First-principles data

Sc2Ti2O7 (C2/m), Rh replacing Ti (RhTi) by the study of a defect (r2SCAN, against HSE06's band edges) → defect formation enthalpy at mid-gap E_F under the growth conditions most favourable to the defect 2.05 eV, defect formation energy at mid-gap on the lowest-energy site under the most favorable growth conditions 2.05 eV
GeAs2Se4 (R-3m), Na on Ge's site by the study of a defect (r2SCAN+rVV10, against HSE06's band edges) → defect formation enthalpy at mid-gap E_F under the growth conditions most favourable to the defect -0.35 eV, defect formation energy at mid-gap on the lowest-energy site under the most favorable growth conditions -0.35 eV
Cu2InAlSeS3 (P1), Ge replacing S (GeS) by the study of a defect (r2SCAN, against HSE06's band edges) → defect formation enthalpy at mid-gap E_F under the growth conditions most favourable to the defect 2.19 eV, defect formation energy at mid-gap on the lowest-energy site under the most favorable growth conditions 2.18 eV
dinitrogen monoxide (Pnma), interstitial H (H_i) by the study of a defect (r2SCAN+rVV10, against HSE06's band edges) → defect formation enthalpy at mid-gap E_F under the growth conditions most favourable to the defect 2.30 eV
Be2SnSiAs4 (I-4), Bi replacing Sn (BiSn) by the study of a defect (r2SCAN, against HSE06's band edges) → defect formation enthalpy at mid-gap E_F under the growth conditions most favourable to the defect 1.21 eV, defect formation energy at mid-gap on the lowest-energy site under the most favorable growth conditions 1.21 eV
delafossite copper(I) aluminate (R-3m), interstitial Au (Au_i) by the study of a defect (r2SCAN, against HSE06's band edges) → defect formation enthalpy at mid-gap E_F under the growth conditions most favourable to the defect 4.55 eV, ΔE_f of the interstitial (E_F at mid-gap, μ of the pure element) 4.55 eV
zinc-blende InAs (F-43m), Cr on In's site by the study of a defect (r2SCAN+rVV10, against HSE06's band edges) → defect formation enthalpy at mid-gap E_F under the growth conditions most favourable to the defect 1.38 eV
CdGaON (Pca21), Li replacing Cd (LiCd) by the study of a defect (r2SCAN, against HSE06's band edges) → defect formation enthalpy at mid-gap E_F under the growth conditions most favourable to the defect 2.48 eV
Cu6Zn3Sn3Se4S8 (Cm), Pd on Cu's site by the study of a defect (r2SCAN, against HSE06's band edges) → defect formation enthalpy at mid-gap E_F under the growth conditions most favourable to the defect 1.39 eV
MgCdGe2As4 (I-4), interstitial Cl (Cl_i) by the study of a defect (r2SCAN+rVV10, against HSE06's band edges) → defect formation enthalpy at mid-gap E_F under the growth conditions most favourable to the defect 3.19 eV, ΔE_f of the interstitial (E_F at mid-gap, μ of the pure element) 0.47 eV
brookite (titania), interstitial H (H_i) by the study of a defect (r2SCAN, against HSE06's band edges, with one trapped carrier's self-interaction removed) → defect formation enthalpy at mid-gap E_F under the growth conditions most favourable to the defect -0.31 eV
zinc-blende GaAs (F-43m), Pb on Ga's site by the study of a defect (r2SCAN, against HSE06's band edges) → defect formation enthalpy at mid-gap E_F under the growth conditions most favourable to the defect 0.97 eV
W2NCl9 (P21/c), interstitial Ca (Ca_i) by the study of a defect (r2SCAN+rVV10, against HSE06's band edges, with one trapped carrier's self-interaction removed) → defect formation enthalpy at mid-gap E_F under the growth conditions most favourable to the defect -0.51 eV, ΔE_f of the interstitial (E_F at mid-gap, μ of the pure element) -7.03 eV
Al2HfO5 (Cmcm), Fe replacing Al (FeAl) by the study of a defect (r2SCAN, against HSE06's band edges) → defect formation enthalpy at mid-gap E_F under the growth conditions most favourable to the defect 0.22 eV
CdIn4Sb4Se (R3m), interstitial H (H_i) by the study of a defect (r2SCAN+rVV10, against HSE06's band edges) → defect formation enthalpy at mid-gap E_F under the growth conditions most favourable to the defect 1.53 eV
realgar (arsenic(II) sulfide), Ga replacing As (GaAs) by the study of a defect (r2SCAN+rVV10, against HSE06's band edges) → defect formation enthalpy at mid-gap E_F under the growth conditions most favourable to the defect 1.37 eV
BiSb7Te12 (C2/m), Cr on Sb's site by the study of a defect (r2SCAN+rVV10, against HSE06's band edges) → defect formation enthalpy at mid-gap E_F under the growth conditions most favourable to the defect 0.25 eV
Ag2CdSnSeS3 (Cm), Pd replacing Ag (PdAg) by the study of a defect (r2SCAN+rVV10, against HSE06's band edges) → defect formation enthalpy at mid-gap E_F under the growth conditions most favourable to the defect 1.12 eV
Be2Ge2As3P (C2), Fe replacing Ge (FeGe) by the study of a defect (r2SCAN, against HSE06's band edges) → defect formation enthalpy at mid-gap E_F under the growth conditions most favourable to the defect 1.46 eV, defect formation energy at mid-gap on the lowest-energy site under the most favorable growth conditions 1.46 eV
gallium tantalate (Pnc2), Cu replacing Ga (CuGa) by the study of a defect (r2SCAN, against HSE06's band edges) → defect formation enthalpy at mid-gap E_F under the growth conditions most favourable to the defect 0.61 eV
tellurium-I, interstitial C (C_i) by the study of a defect (r2SCAN+rVV10, against HSE06's band edges) → defect formation enthalpy at mid-gap E_F under the growth conditions most favourable to the defect 4.28 eV, ΔE_f of the interstitial (E_F at mid-gap, μ of the pure element) 4.28 eV
hexagonal zinc(II) sulfide, interstitial Na (Na_i) by the study of a defect (r2SCAN, against HSE06's band edges) → defect formation enthalpy at mid-gap E_F under the growth conditions most favourable to the defect 0.92 eV, ΔE_f of the interstitial (E_F at mid-gap, μ of the pure element) -0.10 eV
NbSb3O8 (P1), Sn replacing Sb (SnSb) by the study of a defect (r2SCAN, against HSE06's band edges) → defect formation enthalpy at mid-gap E_F under the growth conditions most favourable to the defect 1.59 eV
ilmenite-type zinc metatitanate, interstitial Cl (Cl_i) by the study of a defect (r2SCAN, against HSE06's band edges) → defect formation enthalpy at mid-gap E_F under the growth conditions most favourable to the defect 6.06 eV, ΔE_f of the interstitial (E_F at mid-gap, μ of the pure element) 4.86 eV